Calculated properties

Formula & System & Method & Remark & Mean cation Bader charge in cation plane 7 [e] & Mean cation Bader charge in cation plane 8 [e] \\
\hline
Mo/o-Hf0.5Zr0.5O2/Mo stack in short circuit ((001)-oriented Pca2_1 film, (110)-oriented metal) & 8 cation planes thick, ordered alloy, bcc Mo strained to fit the film, abrupt single-domain model, polarization counted from cubic fluorite, with 1/2 H added for each outermost cation at its top interface, polarized away from the top interface, planes counted from the interface that the polarization points away from & r2SCAN+rVV10 & not checked against measurements & 2.66 & 2.27 \\